DFT results

formula, symmetry, theory, result
L12 Rh3Zr, No. 221, r2SCAN, majority-minus-minority spin polarisation of the current 0.0 %; minimum plasma frequency over all directions 6.07 eV; ωp (maximum over directions) 6.07 eV; ρ × λ 7.4 10⁻¹⁶ Ω m²; (ρλ)_min (best transport axis) 7.4 10⁻¹⁶ Ω m²; ρλ along the worst axis 7.4 10⁻¹⁶ Ω m²
Ni4YAs2, No. 136, r²SCAN+rVV10, majority-minus-minority spin polarisation of the current 0.0 %; root-mean-square Fermi speed ⟨v_F²⟩^(1/2) 2.48 10⁵ m/s; minimum plasma frequency over all directions 2.37 eV; ρ × λ 17.6 10⁻¹⁶ Ω m²; (ρλ)_min (best transport axis) 12.0 10⁻¹⁶ Ω m²; ρλ along the worst axis 22.9 10⁻¹⁶ Ω m²
Zr4P3Te2, No. 166, PBEsol, majority-minus-minority spin polarisation of the current 0.0 %; range of the plasma energy ħω_p over all directions (highest minus lowest) 2.86 eV
Ni2SrSi2, No. 139, r2SCAN, majority-minus-minority spin polarisation of the current 0.0 %; minimum plasma frequency over all directions 4.91 eV; ωp (maximum over directions) 5.55 eV; ρ × λ 10.1 10⁻¹⁶ Ω m²; (ρλ)_min (best transport axis) 8.9 10⁻¹⁶ Ω m²; ρλ along the worst axis 13.6 10⁻¹⁶ Ω m²
ThCr2Si2-type Ni2LaAs2, -, r2SCAN, majority-minus-minority spin polarisation of the current 0.0 %; minimum plasma frequency over all directions 4.04 eV; ωp (maximum over directions) 4.65 eV; ρ × λ 13.9 10⁻¹⁶ Ω m²; (ρλ)_min (best transport axis) 12.2 10⁻¹⁶ Ω m²; ρλ along the worst axis 14.8 10⁻¹⁶ Ω m²
InTi3N, No. 221, PBEsol, majority-minus-minority spin polarisation of the current 0.0 %
GaV3Ta2, No. 63, r2SCAN, majority-minus-minority spin polarisation of the current 0.0 %; minimum plasma frequency over all directions 2.27 eV; ωp (maximum over directions) 3.12 eV; ρ × λ 17.1 10⁻¹⁶ Ω m²; (ρλ)_min (best transport axis) 13.3 10⁻¹⁶ Ω m²; ρλ along the worst axis 24.8 10⁻¹⁶ Ω m²
Ti8CO4, No. 115, r²SCAN+rVV10, majority-minus-minority spin polarisation of the current 0.0 %; root-mean-square Fermi speed ⟨v_F²⟩^(1/2) 1.73 10⁵ m/s; minimum plasma frequency over all directions 2.22 eV; ρ × λ 19.3 10⁻¹⁶ Ω m²; (ρλ)_min (best transport axis) 18.8 10⁻¹⁶ Ω m²; ρλ along the worst axis 19.5 10⁻¹⁶ Ω m²